First-principles data

Calculations on MnNi6Pt12 in R-3 with r2SCAN yield a ⟨V_Bader⟩(Mn) of 9.3 Å^3, a ⟨V_Bader⟩(Ni) of 10.2 Å^3 and a ⟨V_Bader⟩(Pt) of 16.2 Å^3.
Calculations on Fr6I2Br3 in C2/m with r2SCAN+rVV10 yield a net magnetic moment μ of 0.08 μ_B/atom.
With r2SCAN, we obtain for Hf5NbRh4 in P4/mmm a G of 39.3 GPa, an E of 110 GPa, a ν of 0.40, a ρ of 13.1 g cm⁻³, a bulk modulus under hydrostatic loading of 175 GPa and a universal anisotropy index A^U of 4.9.
Calculations on Ti2Ge3Si in Pmma with r2SCAN yield a ρλ product along the least favorable axis of 53.6 ×10⁻¹⁶ Ω m².
With r2SCAN+U, we obtain for Ce3O4Br in Cmcm a minimum Ce–O interatomic distance of 2.29 Å and a minimum Ce–Br interatomic distance of 3.32 Å.
With r2SCAN+rVV10, we obtain for C10H10AgF6N4PS in P2_12_12 a N 2p orbital occupancy per atom of 3.5, a DOS-weighted average of E − E_VBM over occupied N 2p states of -4.52 eV, a H 1s orbital occupancy per atom of 0.7, a DOS-weighted average of E − E_VBM over occupied H 1s states of -6.10 eV, a S 3p orbital occupancy per atom of 3.9 and a DOS-weighted average of E − E_VBM over occupied S 3p states of -2.30 eV.
With r2SCAN+rVV10, we obtain for Ce2CI2 in R-3m a formation energy from the elements of -1.06 eV/atom.
With r2SCAN, we obtain for Mn2Ni9As in P4/mmm a G of 90.0 GPa, an E of 233 GPa, a ν of 0.29, a ρ of 8.81 g cm⁻³, a bulk modulus under hydrostatic loading of 189 GPa and a universal anisotropy index A^U of 0.75.
With r2SCAN+rVV10, we obtain for TiTa4S10 in R3m a calculated fundamental gap including spin–orbit effects of 0.00 eV. In experiments on Ti0.2Ta0.8S2 (alloy), the band gap is 0 eV (a metal, no gap).
With r2SCAN, we obtain for Zr6MnSe2 in P-62m a ⟨V_Bader⟩(Zr) of 18.0 Å^3, a ⟨V_Bader⟩(Mn) of 21.1 Å^3 and a ⟨V_Bader⟩(Se) of 24.4 Å^3.
With r2SCAN, we obtain for HfNi2P2 in P-3m1 an elastic stiffness C11 of 278 GPa, an elastic stiffness C12 of 111 GPa, an elastic stiffness C13 of 127 GPa, an elastic stiffness C33 of 278 GPa, an elastic stiffness C44 of 78.8 GPa and an elastic stiffness C14 of 18.7 GPa.
Calculations on La4OsBr4 in C2/c with r2SCAN+rVV10 yield a Br 4p orbital occupancy per atom of 5.3 and a DOS-weighted average of E − E_VBM over occupied Br 4p states of -5.23 eV.
Calculations on YGa4 in P2_1/m with r2SCAN yield an absorption cross section per unit volume of a small sphere in water from 400 to 700 nm of 9.7 μm²/μm³ and an absorption cross section per unit volume of a small sphere in water from 700 to 1350 nm of 3.4 μm²/μm³.
Calculations on CsRbWS4 in P2_1/m with r2SCAN+rVV10 yield an electron m* (∥ b) of 1.1 m₀, an electron effective mass at 12° from the normal to the ab plane of 3.6 m₀ and an electron m* at 12° relative to the a axis of 11 m₀.
Calculations on ScAuGa in P-62m with r2SCAN yield an absorption cross section per unit volume of a small sphere in water from 400 to 700 nm of 13 μm²/μm³ and an absorption cross section per unit volume of a small sphere in water from 700 to 1350 nm of 3.1 μm²/μm³.
With r2SCAN, we obtain for AuSb2As in Cm an Au 5d PDOS at E_F (states/eV/Au atom) of 0.12, a Sb 5s PDOS at E_F (states/eV/Sb atom) of 0.039, a Sb 5p PDOS at E_F (states/eV/Sb atom) of 0.41, an As 4s PDOS at E_F (states/eV/As atom) of 0.029 and an As 4p PDOS at E_F (states/eV/As atom) of 0.21.